First-principles data

1. PtMoSe3Te (P3m1): DFT-LDA cell volume per atom 21.2 Å³/atom
2. GaAlP2 (P-4m2), -1.2% biaxial strain in the (110) plane: PW91 cell volume per atom 20.6 Å³/atom